## Ga2LuInO6 (R3)
DFT-PBE results
remark: doubtful: it includes the strain energy of another functional's geometry
energy of mixing ΔE_mix (reference states: GaLuO3 and GaInO3, both in space group R3): 8.187 meV atom⁻¹